Crystal  Theory  Threshold voltage [V]  Log10 of the gate leakage [A/cm²]  Channel charge [10¹²/cm²]  Effective work function [eV]  Work of separation [J/m²]
SiO₂(0.4 nm)/HfO₂(2.9 nm)/TiN heterostructure whose capping plane contains 1 aluminum and 1 yttrium atoms and whose contact plane contains 1 palladium and 1 ruthenium atoms  Ours   (LDA)  0.490  -8.31  3.16  4.70  7.40